Task: estimate the r2SCAN molecular dynamics result for the recoil ejection of H from the surface of Si(100)-(2×1), with one H on each dimer atom (kick 50° from the outward normal at a random open azimuth to the H atom, which has 1 H-Si bond to the surface and is outermost, 1.18 nm² cell at 0 K, one trajectory after a recoil of 4.711 eV).
Answer: gain in potential energy (at 3.23 fs) 1.68 eV, gain in potential energy (at 8.68 fs) 3.20 eV, gain in potential energy (at 17.24 fs) 3.46 eV, gain in potential energy (at 28.52 fs) 3.52 eV, gain in potential energy (at 41.24 fs) 3.53 eV and gain in potential energy (at 55.23 fs) 3.53 eV